DFT results

HISS gives Cr on La's site in hexagonal La2O3 (P-3m1) (net spin 1 μB at charge +2 and 2 μB at charge +1) (remark: the host also self-traps holes; such barriers missed their lab check, and real ones can be far lower) a classical barrier to hole trapping by the defect in charge state +1, from configuration-coordinate curves of 0.00 eV and a Marcus activation energy for hole capture by the defect in charge state +1 of 0.00 eV.
HSE gives Al on Zn's site next to a vacancy of Zn in InGaZnO4 (P2/m) (with its cations ordered, net spin 1 μB at charge +2 and 0 μB at charge +1) (remark: one charge is never the lowest (negative U); such barriers missed their lab check, and real ones can be far lower) a classical barrier for electron capture at charge state +2 (configuration-coordinate diagram) of 0.03 eV, a non-radiative electron-capture barrier by Marcus theory, starting from charge state +2 of 0.05 eV, a classical barrier to hole trapping by the defect in charge state +1, from configuration-coordinate curves of 0.02 eV and a Marcus activation energy for hole capture by the defect in charge state +1 of 0.03 eV.
r²SCAN predicts that fluorine incorporated on the oxygen sublattice in sinoite (Si2N2O) (total magnetic moment 1 μB for q = 0 and 0 μB for q = -1, metastable configuration at q = -1) (remark: one charge is never the lowest (negative U); such barriers missed their lab check, and real ones can be far lower) has a classical barrier for electron capture at charge state 0 (configuration-coordinate diagram) of 0.01 eV, a non-radiative electron-capture barrier by Marcus theory, starting from charge state 0 of 0.01 eV, a classical barrier to hole trapping by the defect in charge state -1, from configuration-coordinate curves of 1.58 eV and a Marcus activation energy for hole capture by the defect in charge state -1 of 1.22 eV.
HISS gives the hydrogen-carbon pair (H_{i}–C_{O}) in α-Al2O3 (#167) (total magnetic moment 0 μB for q = +3 and 1 μB for q = +2, metastable configuration at q = +2) (remark: it has rearranged away from the named sites; one charge is never the lowest (negative U); the carrier changes its orbital on the way; one vibration describes it poorly; from an extrapolated curve; such barriers missed their lab check, and real ones can be far lower) a classical barrier for electron capture at charge state +3 (configuration-coordinate diagram) of 0.17 eV.
DD-r2SCAN predicts that the cobalt-carbon pair (Co_{i}–C_{Si}) in diamond cubic Si (total magnetization (μB): 2 for q = +1, 1 for q = 0) (remark: the pair isn't bound at some charges; from an extrapolated curve; such barriers missed their lab check, and real ones can be far lower) has a classical barrier for electron capture at charge state +1 (configuration-coordinate diagram) of 0.11 eV and a classical barrier to hole trapping by the defect in charge state 0, from configuration-coordinate curves of 0.03 eV.
HISS predicts that arsenic incorporated on the oxygen sublattice in baddeleyite (ZrO2) (oxygen site having 3 zirconium neighbours, mean distance 2.09 Å, excess of spin-up over spin-down worth 1 μB at charge +6 and 0 μB at charge +5, charge +5 relaxed to a metastable form) (remark: it has rearranged away from the named sites; one charge is never the lowest (negative U); an unsure charge correction; such barriers missed their lab check, and real ones can be far lower) has a classical barrier for electron capture at charge state +6 (configuration-coordinate diagram) of 1.80 eV and a non-radiative electron-capture barrier by Marcus theory, starting from charge state +6 of 1.40 eV.
r²SCAN gives the oxygen-phosphorus pair (O_{i}–P_{Si}) in beta-Si3N4 (total magnetic moment 0 μB for q = +1 and 1 μB for q = 0, metastable configuration at q = +1) (remark: it has rearranged away from the named sites; the pair isn't bound at some charges; one vibration describes it poorly; one charge would lose its carrier to a band; such barriers missed their lab check, and real ones can be far lower) a classical barrier to hole trapping by the defect in charge state 0, from configuration-coordinate curves of 0.84 eV.
HISS predicts that silicon incorporated on the hafnium sublattice in ZrHfO4 (#7) (total magnetic moment 0 μB for q = 0 and 1 μB for q = -1, metastable configuration at q = 0) (remark: one vibration describes it poorly; from an extrapolated curve; such barriers missed their lab check, and real ones can be far lower) has a classical barrier for electron capture at charge state 0 (configuration-coordinate diagram) of 0.32 eV and a non-radiative electron-capture barrier by Marcus theory, starting from charge state 0 of 0.17 eV.
DD-r2SCAN gives palladium incorporated on the gallium sublattice in zinc-blende GaP (#216) (total magnetization (μB): 2 for q = +1, 3 for q = 0) (remark: the spin is unsure; from an extrapolated curve; such barriers missed their lab check, and real ones can be far lower) a classical barrier to hole trapping by the defect in charge state 0, from configuration-coordinate curves of 0.04 eV.
r²SCAN predicts that the potassium-carbon pair (K_{i}–C_{O}) in quartz (SiO2) (#154) (total magnetic moment 1 μB for q = +2 and 2 μB for q = +1, metastable configuration at q = +1) (remark: it has rearranged away from the named sites; a lower electronic state was found; one vibration describes it poorly; such barriers missed their lab check, and real ones can be far lower) has a classical barrier to hole trapping by the defect in charge state +1, from configuration-coordinate curves of 0.44 eV.
DD-r2SCAN gives Co on Al's site in wurtzite AlN (P63mc) (net spin 5 μB at charge +1 and 4 μB at charge 0) (remark: such barriers missed their lab check, and real ones can be far lower) a classical barrier to hole trapping by the defect in charge state 0, from configuration-coordinate curves of 0.09 eV and a Marcus activation energy for hole capture by the defect in charge state 0 of 0.08 eV.
HSE predicts that the NV center (V_{C}–N_{C}) in C (#227) (total magnetization (μB): 0 for q = +1, 1 for q = 0) (remark: may be a broken-symmetry spin state; such barriers missed their lab check, and real ones can be far lower) has a classical barrier to hole trapping by the defect in charge state 0, from configuration-coordinate curves of 1.44 eV and a Marcus activation energy for hole capture by the defect in charge state 0 of 1.14 eV.
HSE gives Co on B's site in BN (F-43m) (net spin 1 μB at charge +1 and 2 μB at charge 0) (remark: the carrier changes its orbital on the way; from an extrapolated curve; such barriers missed their lab check, and real ones can be far lower) a classical barrier to hole trapping by the defect in charge state 0, from configuration-coordinate curves of 0.19 eV.
r²SCAN predicts that osmium incorporated on the tin sublattice in cassiterite (SnO2) (total magnetic moment 2 μB for q = +2 and 3 μB for q = +1, metastable configuration at q = +2) (remark: a lower electronic state was found; such barriers missed their lab check, and real ones can be far lower) has a classical barrier for electron capture at charge state +2 (configuration-coordinate diagram) of 0.19 eV, a non-radiative electron-capture barrier by Marcus theory, starting from charge state +2 of 0.23 eV, a classical barrier to hole trapping by the defect in charge state +1, from configuration-coordinate curves of 0.06 eV and a Marcus activation energy for hole capture by the defect in charge state +1 of 0.06 eV.
DD-r2SCAN gives carbon incorporated on the oxygen sublattice in wurtzite ZnO (#186) (total magnetization (μB): 3 for q = +1, 2 for q = 0) (remark: one charge is never the lowest (negative U); from an extrapolated curve; such barriers missed their lab check, and real ones can be far lower) a classical barrier for electron capture at charge state +1 (configuration-coordinate diagram) of 0.09 eV.
DD-r2SCAN predicts that the nitrogen-nitrogen pair (N_{O}–N_{O}) in monoclinic HfO2 (#14) (at O sites with 3 Hf neighbors (average 2.08 Å) and 3 Hf neighbors (average 2.08 Å), spin moment 1 μB in the +1 charge state and 0 μB in the 0 charge state) (remark: it has rearranged away from the named sites; one charge is never the lowest (negative U); such barriers missed their lab check, and real ones can be far lower) has a classical barrier for electron capture at charge state +1 (configuration-coordinate diagram) of 1.72 eV and a non-radiative electron-capture barrier by Marcus theory, starting from charge state +1 of 0.52 eV.